Calculated properties

When one Ir atom filling a single Si vacancy 0.6 Å beneath the Co/Si-terminated (100) facet of CoSi is calculated with RPBE on rescaled rev-vdW-DF2 geometries (remark: the same calculation in rev-vdW-DF2 missed its lab check on pure metals), the segregation energy ΔE_seg referenced to a like site 4.4 Å beneath the surface (negative values favour this site) is -0.66 eV.
We ran PBEsol on rescaled r2SCAN geometries (VASP) on Sn replacing B at the coherent twin interface with (111) twin plane in BP (F-43m) (ortho-twin, in the +1 charge state) (remark: not checked against measurements; uncertain by about 0.005 eV from the potential step across the fault) and found that its dopant segregation energy at the site closest to the fault plane, taken from the side of the polar fault with the lower dopant energy, negative values meaning segregation is favored is -0.143 eV.